Simulation summary

compound, system, method, remark, activation energy from the adsorbed state [eV], ETS relative to the separated reactants [eV], activation barrier in the reverse direction [eV], "overall activation energy, taken as the largest climb from any state to a later one [eV]"
bare Ru(0001), "etch step CF4(g) → CF3 (on 1 Ru) + F (on 3 Ru) (CF4 breaking its C-F bond), 1.01 nm² cell", r2SCAN+rVV10, not checked against measurements, 1.70, 1.46, 2.52, 1.70